DFT results

Crystal  Symmetry  Case  Functional  Remark  Result
CoCuAl2  P4/mmm  point defect Cd_Al, 1/16 substitution  DFT (PBEsol)  doubtful: the cells may be in different spin or electronic states, so their differences needn't come from the stated change  electronic DOS in a window of about ±0.4 eV centered on the Fermi energy 0.416 states/eV per atom; spin polarization ratio near the Fermi energy 1.26 %; net μ_spin per cell 2.934 μ_B; highest spin magnetic moment among all atomic sites 0.428 μ_B
B4N2AsP  Pm  -  GFN1-xTB (tight binding)  -  cell volume per atom 9.4 Å^3/atom
RhCo4  I4/m  -  RPBE  -  electronic DOS in a window of about ±0.2 eV centered on the Fermi energy 1.154 states/eV per atom; spin polarization ratio near the Fermi energy -66.85 %; highest spin magnetic moment among all atomic sites 1.731 μ_B
Pb2STe  R-3m  (11-20) surface, 8.9 Å film  r2SCAN meta-GGA  -  CBM depth below vacuum 3.40 eV
ordered SnSe1.75S0.25  R3m  -  DFT (PBEsol)  -  cell volume per atom 26.0 Å^3/atom
HfZrS4  C2/m  sheet, 1 layer  optB88-vdW  -  CBM depth below vacuum 5.47 eV
BaSr3O4  Pm-3m  -  MACE-MPA-0 (machine-learned potential)  -  cell volume per atom 18.7 Å^3/atom
ZnGeO3  C2/m  -  DFT (PBE)  -  formation energy -1.49 eV atom⁻¹
3C-silicon carbide  F-43m  (110) facet, slab thickness 9.2 Å, H-passivated  DFT (PBE)  -  CBM depth below vacuum 3.09 eV
InGaAs2  P3m1  -  r2SCAN meta-GGA  -  cell volume per atom 25.6 Å^3/atom
ordered Ga0.5Al0.5N  Pmn21  (100) facet, film thickness 7.9 Å  GLLB-SC  -  calculated electronic band gap 4.45 eV
KMgScN2  P-4m2  point defect V_Mg^0, 40-atom host supercell  DFT (PBEsol)  -  net μ_spin per cell 2 μ_B; highest spin magnetic moment among all atomic sites 0.203 μ_B